DFT results

Crystal & Symmetry & System & Method & Remark & Result \\
\hline
HfO2 & Pca21 & La on Hf's site next to interstitial H, charge 0, C1 symmetry, local vibrational mode: the 2nd highest of 2, a bend or wag of H across its bond to O & PBEsol at r²SCAN's lattice & - & harmonic wavenumber 927 cm-1 \\
reaction TiCpCl3* → TiCl3* + (Cp)* on Al-terminated γ-TiAl(110) precovered with 19.0 Ti per nm² & - & 1.37 nm² of surface per periodic cell & harmonic transition-state theory on r²SCAN+rVV10//rev-vdW-DF2 & the same calculation in rev-vdW-DF2 missed its lab check on clean surfaces' barriers; the surface itself rearranges; the layer rearranges into a lower form than its reference; an adsorbed state may be short-lived; it may split as it lands; the barrier may be far too high, as the path may not begin at the reactant's lowest pose; the path may rise further; only an estimate, as no saddle converged; the slab's lower magnetic state isn't used; may be too fast, as any rise to the separated fragments isn't counted & log10 of the forward rate constant in s⁻¹ (200 °C) 4.1; log10 of the forward rate constant in s⁻¹ (300 °C) 5.6; log10 of the forward rate constant in s⁻¹ (400 °C) 6.6 \\
amorphous indium zinc oxide with an atomic In:Zn ratio of 1:3 & - & O atom (bonded to 4 Zn; 3.09 Å from the defect) at an O vacancy with one H 3.7 Å away (charge -1; as H on metal; the missing O was bonded to 4 Zn; the metals nearest to the vacant site are Zn at 1.3 Å, Zn at 1.7 Å, Zn at 1.7 Å, Zn at 2.8 Å and In at 3.3 Å) & r²SCAN & such values missed their lab check; a learned potential made the glass; it may ionize in a larger cell; metals trap two of the electrons, and in HSE06 such forms are almost never as stable as charge +1; includes a lasting rearrangement of the glass & quadrupole coupling C_Q of ¹⁷O 2.05 MHz; field-gradient asymmetry η 0.74 \\
periclase (magnesium monoxide) & - & Na–Li defect pair (NaMg–LiMg), charge -1, spin 1/2, about Cs symmetry, nucleus: Li with 5 O at 1.98 to 2.20 Å, part of the defect, 2.42 Å from the atom with the most spin & DD-PBE0 on HSE06 geometries & HSE06, which gave the structure, may spread the hole too far & isotropic ⁷Li hyperfine coupling a -3.27 MHz; axial ⁷Li hyperfine coupling b (A∥ = a + 2b) 1.96 MHz; quadrupole coupling eQVzz/h of ⁷Li -0.06 MHz; net spin on the atom (in its Voronoi cell) 0.001 electrons \\
diamond cubic Si & Fd-3m & Zn on Si's site next to interstitial Cr, charge 0, spin 2, about Cs symmetry, nucleus: Si with 4 Si at 2.33 to 2.41 Å and 1 Cr at 2.55 Å, 2.55 Å from the atom with the most spin & r²SCAN on HSE06 geometries & - & net spin on the atom (in its Voronoi cell) 0.064 electrons \\
(0001) face of beta-Si$_{3}$N$_{4}$ bearing 6.0 OH and 6.0 NH species per square nanometre & - & C atom (in C16H40N4Ta, which has no bond to the surface; bonded to N and 3 C) of reacted Ta(NtBu)(NEt2)3 (turned into C16H40N4Ta (with H from the slab, with no bond to the surface)), at a coverage of 0.67/nm² & r²SCAN+rVV10 & the surface is metastable, as it has a lower form; other products may be lower & bond length C-N 1.44 Å; bond length C-C 1.53 Å; height above the adsorbate-free surface's top heavy atom 6.5 Å \\
bare Al(111) & - & ordered monolayer of the phosphonic acid C6H6F9O3P (R-PO(OH)2 → RPO3H* + ½ H2, R = 1H,1H,2H,2H-perfluorohexyl), 2.9 molecules per nm², 1 per cell & r²SCAN+rVV10 on rev-vdW-DF2 geometries & not checked against measurements; a thicker slab binds a little more weakly & reaction energy per molecule (from the uncoated surface and the gas, negative if favourable) -2.86 eV \\
single Co adatom on the Ta(110) surface alloy with 25 at.% Ge in the outermost layer & - & - & r²SCAN+rVV10 & the adatom is metastable, as it's lower once it enters or rearranges the surface; the clean slab's structure differs between functionals; the added element's arrangement is assumed & energy change on exchange with a surface atom -0.489 eV \\
H* on EtCp-precovered Ir(211) (2.2 EtCp/nm²) & - & 1.82 nm² of surface per periodic cell & rev-vdW-DF2 & this method missed its lab check on clean surfaces & formation energy (against H2(g)) -0.63 eV \\
amorphous indium gallium oxide with an atomic In:Ga ratio of 1:5 & - & O atom (neighbours Ga at 1.81 Å (which has 5 O), Ga at 1.84 Å (4 O), Ga at 2.31 Å (6 O)), pristine, quenched model 2, 1 eV broadening, energies calibrated against the measured ZnO peak & LAK with a full core hole on r²SCAN geometries & such values missed their lab check; a learned potential made the glass & onset of the O K-edge absorption (where the cross-section reaches 0.25 Mb) 531.64 eV; centroid of the O K-edge absorption (over 528 to 548 eV) 538.61 eV; peak energy of the O K-edge absorption (1st of 2 peaks) 536.1 eV; peak energy of the O K-edge absorption (2nd of 2 peaks) 537.6 eV \\
m-ZrO$_{2}$($\bar{1}$11), clean surface & - & ligand transfer O* + BBr3 → O-BBr2* + Br*, which hands Br to a top Zr atom (originally bonded to 6 O), simulation cell with a 1.33 nm² cross-section parallel to the surface & ωB97M-V//r²SCAN+rVV10 & not checked against measurements; a higher saddle may lie on the way; the ligand ends on another atom; the saddle covers only a later part of the step; the saddle covers only part of the step & reverse barrier 0.29 eV \\
zinc-blende aluminum monophosphide & #216 & Sc-for-Al substitution (ScAl) & r²SCAN with HSE06 band edges & - & only stable charge 0.00 e \\